1. bare Cu(111), N atom (bonded to 2 H and N, and to Cu of the surface) of intact adsorbed MeNHNH2, coverage 1.14 per nm²: r2SCAN+rVV10 bond distance R(N–H) 1.02 Å, r(N-N) 1.45 Å, N(adsorbate)-Cu(surface) bond distance 2.14 Å, Δz above the uppermost heavy atom of the adsorbate-free surface 2.1 Å
2. clean (110) surface of tungsten, reaction Mo(CO)6 → Mo(CO)5* + CO* at a full inhibitor layer of trimethylamine (bound by NMe3 → C3H8N* + ½ H2; 3.4 per nm²), in-plane cell area 1.48 nm², pressure of the gas 10 Pa: transition-state theory on r2SCAN+rVV10 (remark: not checked against measurements; from a constrained structure, not a true saddle; other bonds change too; the inhibitors move aside, over an unknown barrier; the top may be a constrained point on the way into the layer; with estimated vibrations) log10(net TOF / s⁻¹) at 150 °C, without competing reactions -3.7, log10(net TOF / s⁻¹) at 250 °C, without competing reactions -3.4, log10(net TOF / s⁻¹) at 350 °C, without competing reactions -3.2
3. one chlorine atom incorporated on the nickel sublattice of NiSi at 5.0 Å below the Ni/Si-terminated (010) face, axes chosen so that b < a < c: BEEF-vdW on rescaled rev-vdW-DF2 geometries (remark: the same calculation in rev-vdW-DF2 missed its lab check on pure metals) E_sub (Cl from HCl(g) − ½ H2(g), Ni to FM bulk Ni) 5.39 eV
4. Ca-doped anatase TiO2 with 1 Ca substituting for Ti and 1 oxygen vacancy per 16 formula units, zero-stress geometry in Pm, lowest-energy atomic arrangement found, directions of the perfect anatase cell, taking a ≤ b: LDA (remark: not checked against measurements; functionals give different space groups; the cell is polar, so this may be a frozen ferroelectric's response; includes local shifts around the defects) polarization P from ionic displacements and formal charges 1.0 μC/cm2
5. indium zinc oxide (amorphous, 1 In per 1 Zn), In atom (bonded to 6 O; to 5 O without the defect; 2.71 Å from the defect) at interstitial H (charge -1; as a hydroxyl; nearest metals In at 2.6 Å, In at 2.7 Å, In at 2.7 Å, Zn at 2.9 Å and Zn at 3.1 Å): LAK on r2SCAN geometries (remark: such values missed their lab check, which had only other elements; a learned potential made the glass; metals trap two of the electrons, and in HSE06 such forms are almost never as stable as charge +1; includes a lasting rearrangement of the glass) ¹¹⁵In NMR quadrupolar coupling parameter C_Q 140 MHz
6. perovskite polymorph of KTaO3, (001)-oriented film under -2% biaxial strain, space group P4mm, pseudocubic setting with a ≤ b: r2SCAN+rVV10 (remark: this method missed its lab check; the cell is polar, so this may be a frozen ferroelectric's response; r2SCAN+rVV10 missed a lab check of how strain shifts anatase's soft mode; the soft mode is very sensitive to the pseudopotentials) soft-mode wavenumber along a 170 cm⁻¹, polar soft-mode frequency ωSM along b 170 cm⁻¹, frequency of the soft mode polarized along c 188 cm⁻¹, soft-mode share of the a-axis lattice permittivity 0.54, fractional soft-mode contribution to ε_ion along b 0.54, fraction of the c-axis ionic permittivity due to the soft mode 0.13
7. lanthanum rhodium silicide LaRh3Si2 (No. 191): LAK (remark: not checked against measurements; the lattice has imaginary phonons at 295 K in one or more functionals) a-axis ρ₀λ figure of merit in the constant-mean-free-path approximation 41.8 ×10⁻¹⁶ Ω m², product of bulk resistivity and electron mean free path for current along c, with constant mean free path 8.47 ×10⁻¹⁶ Ω m², directionally averaged resistivity–mean free path product, constant-λ approximation 18.1 ×10⁻¹⁶ Ω m²
8. dissociative electron ionisation of an isolated CFBrI molecule giving neutral CFBr, I⁺ and 2 outgoing electrons: PBE0-D3(BJ)//ωB97X-D3(BJ) (remark: not checked against measurements) thermodynamic threshold (T = 0 K) 11.92 eV
9. gaseous AuO, name: gold monoxide: binary-encounter-Bethe (BEB) theory on Hartree-Fock orbitals with an ωB97M-V threshold (remark: not checked against measurements; Hartree-Fock's electronic state may differ from DFT's) ⟨σ_ion v⟩ for Maxwellian electrons at kT_e = 2 eV 1.4e-16 m³/s, ⟨σ_ion v⟩ for Maxwellian electrons at kT_e = 3 eV 1.2e-15 m³/s, ⟨σ_ion v⟩ for Maxwellian electrons at kT_e = 5 eV 8.5e-15 m³/s, ⟨σ_ion v⟩ for Maxwellian electrons at kT_e = 10 eV 4.6e-14 m³/s
10. the reaction EtCpH* → (EtCp)* + H* on Ru(10-15), EtCpH: 1-ethylcyclopentadiene: r2SCAN+rVV10//rev-vdW-DF2 (remark: the same calculation in rev-vdW-DF2 missed its lab check) reaction barrier measured from the adsorbed reactant 0.57 eV, TS energy vs. gas-phase reactant -2.89 eV
11. gas-phase dissociation Ta(NtBu)(NEt2)2⁺ (rearranged) → Ta(NEt2)2 + NtBu⁺ (rearranged): ωB97M-V//ωB97X-D3(BJ) (remark: not checked against measurements) dissociation energy (T = 0 K) 6.21 eV
12. glassy Ga2O3, 10 O atoms (those within 4 Å of the defect) at interstitial H (charge -1; as H on metal; nearest metals Ga at 1.5 Å, Ga at 2.3 Å, Ga at 3.0 Å, Ga at 3.4 Å and Ga at 3.5 Å): r²SCAN (remark: not checked against measurements; a learned potential made the glass; usually not the lowest form at this charge; includes a lasting rearrangement of the glass; without the cell's charged background, about 0.2 eV higher per unit of positive charge) average defect-induced change in the initial-state O 1s binding energy of the same atoms -0.04 eV